DFT results

Crystal, Space group, System, Functional, Result, expt.
MnCoPdNi, P4₂/mmc, "Al_{Co} defect, substituted fraction x = 1/8", PBEsol+DMFT, maximum dynamically screened moment of a d shell in the paramagnetic state 3.758 Bohr magnetons; maximum equal-time d-shell moment 3.875 Bohr magnetons, -
CuTa₂O₆ (copper(II) tantalate), Imm2, -, PBEsol, theoretical E_gap 0.33 eV, CuTa2O6 (phase not stated): band gap = 2.4 eV